First-principles data

Within MACE-MPA-0 (machine-learned potential), Rh3Ni2CuAl6 (C2/m) is found to have a lowest zone-center optical phonon frequency (negative if imaginary) of 80.11 cm-1.
Within DFT-PBEsol, RuCo5Ni (R3m) is found to have a lowest zone-center optical phonon frequency (negative if imaginary) of 69.48 cm-1.
NbTi2CN2 (I4mm) was studied in PET-OMat-S (machine-learned potential), where its lowest zone-center optical phonon frequency (negative if imaginary) equals 172.4 cm-1.
MgZrSb (P4/nmm) was studied in SOGGA, where its lowest zone-center optical phonon frequency (negative if imaginary) equals 92.85 cm-1.
intermetallic Rh2Pt3 (I4/mmm) was studied in PET-MAD-S 1.6 (machine-learned potential), where its lowest zone-center optical phonon frequency (negative if imaginary) equals 67.02 cm-1.
intermetallic Ta2NbMo8 (C2/m) was studied in DFT-PBEsol, where its lowest zone-center optical phonon frequency (negative if imaginary) equals 108.7 cm-1.
Within SevenNet-0 (machine-learned potential), intermetallic Ta6Cr5Mn (Immm) is found to have a lowest zone-center optical phonon frequency (negative if imaginary) of 77.47 cm-1.
Within PET-MAD-S 1.6 (machine-learned potential), potassium lithium fluoride (KLi2F3) (I4/mmm) is found to have a lowest zone-center optical phonon frequency (negative if imaginary) of 106.5 cm-1.
BiSbSe2Te (P21/m) was studied in rVV10, where its lowest zone-center optical phonon frequency (negative if imaginary) equals 36.96 cm-1.
Within DFT-PBEsol, intermetallic TaIr (I41/amd) is found to have a lowest zone-center optical phonon frequency (negative if imaginary) of 110.6 cm-1.
intermetallic TiAg2 (P6/mmm) was studied in EAM (force field), where its lowest zone-center optical phonon frequency (negative if imaginary) equals -31.31 cm-1.
Within PET-OMat-S (machine-learned potential), beryllium silver tin selenide (BeAg2SnSe4) (I-4) is found to have a lowest zone-center optical phonon frequency (negative if imaginary) of 31.02 cm-1.
vanadium chromium germanide (V3Cr3Ge2) (R32) was studied in DFT-r2SCAN, where its lowest zone-center optical phonon frequency (negative if imaginary) equals 154.5 cm-1.
Within EAM (force field), intermetallic Fe2Pd7 (Fmmm) is found to have a lowest zone-center optical phonon frequency (negative if imaginary) of 101.2 cm-1.
intermetallic Rh2Ga5 (C2/c) was studied in PET-OMAD-S (machine-learned potential), where its lowest zone-center optical phonon frequency (negative if imaginary) equals 58.47 cm-1.
Within DFT-PBEsol, Ge5SSe3Te (R3m) is found to have a lowest zone-center optical phonon frequency (negative if imaginary) of 44.01 cm-1.